Task: estimate the LAK ΔSCF on r²SCAN geometries result for the nearest metal to an H on metal at interstitial H (charge -1) in a-InGaZnO4 (low density, 5.53 g/cc) (remark: not checked against measurements; a learned potential made the glass; without the cell's charged background, about 0.2 eV higher per unit of positive charge; some sites include a lasting rearrangement of the glass; most sites probably have a lower form).
Answer: average In 3d binding energy shift for 9 sites occupied by In, with respect to the In average in the defect-free film -0.22 eV, min. ΔBE(In 3d) (9 In sites, vs. mean In BE of the defect-free film) -0.72 eV, In 3d core-level binding energy shift relative to the In average in the defect-free film (maximum over 9 sites where the atom is In) 0.02 eV, In 3d XPS binding energy shift from the indium average of the defect-free film, mean of the 5 sites coordinated to 4 O and 1 H -0.21 eV, In 3d XPS binding energy shift from the indium average of the defect-free film, mean of the 4 sites coordinated to 5 O and 1 H -0.24 eV and average Zn 2p binding energy shift for 15 sites occupied by Zn, with respect to the Zn average in the defect-free film -0.08 eV